DFT results

Within TASK, GdSiO in C2/m is found to have a highest spin moment of any atom of 6.744 μB.
PtZrHfTe6 in P3m1 was studied in HSE06, where its density of states within about 0.2 eV of the Fermi energy equals 0.153 states/eV per atom.
Within LDA, Ni5Pt2Co in I4/mmm is found to have a magnetic moment of 0.66 μB/atom.
Within r2SCAN, PbCdLa in P6_3mc is found to have a bulk modulus B of 52 GPa.
Mg2NbZr3C2 in P-3m1 (ordering with P3m1 symmetry, 0% of pairs unlike) was studied in OFR2 (remark: doubtful: it includes the strain energy of another functional's geometry), where its E_rel (reference: P3m1 ordering, 17% unlike pairs) equals 0.656 meV per atom.
Sn2ZnNiU2 in P-6m2 (biaxially strained by +2% in the (0001) plane) was studied in PBEsol+SOC, where its density of states within about 0.2 eV of the Fermi energy equals 1.529 states/eV per atom, its highest spin moment of any atom equals 2.165 μB and its maximum absolute local orbital moment equals 1.049 μB.
CuAgWNb in Pmm2 was studied in LDA, where its ΔH_f equals 0.39 eV per atom.
SnInLaCa in Amm2 was studied in SG4, where its density of states within about 0.2 eV of the Fermi energy equals 0.634 states/eV per atom and its average band velocity magnitude at E_F equals 3.038 10⁵ m/s.